H diffusion along the Σ5 (001) twist grain boundary in fcc Cu by PBEsol (remark: the same calculation in r2SCAN missed its lab check) → migration barrier of the interstitial H (along [310]) 0.28 eV, migration barrier of the interstitial H (along [-130]) 0.28 eV